Simulation summary

Compound, Space group, Case, Theory, Remark, Net moment [μB/atom]
GeTiSe3, "R-3, No. 148", -, MS0, -, 0.2
Fe5Si2Ge, "I4/mmm, No. 139", -, rMS-RPBEl, -, 0.5
VHf3S4Te4, "P3m1, No. 156", [11-20]–[0001] shear strain: +3.6%, PBEsol+SOC, -, 0.1
Co2Pt2Ni3, "C2/m, No. 12", under uniaxial strain of +1.6% in the [010] direction, DFT (LDA), -, 0.9
CoAg2Ni6Cu6, "Fmm2, No. 42", external pressure of 4 GPa, OFR2, -, 0.3
Ti5MoFe6, "Immm, No. 71", under uniaxial strain of +2.4% in the [100] direction, DFT (r2SCAN), doubtful, 0.2
Mn4C2PSe, "P-6m2, No. 187", -, DFT (LDA), -, 1.1
CrFeIr2, "Pmmm, No. 47", -, PBEsol+SOC, doubtful, 0.5
AgCo4MnSe8, "F-43m, No. 216", -, hybrid DFT (HSE06), -, 0.3
trirutile Ta2VO6, -, (001)-plane biaxial strain: +2%, DFT (r2SCAN), not the ground state, 0.3
Ti3Cu4, "I4/mmm, No. 139", under uniaxial strain of -0.8% in the [001] direction, DFT (r2SCAN), -, 0.1
Pb2FeTaO6, "P4/mmm, No. 123", -, LDA+U, not the ground state, 0.5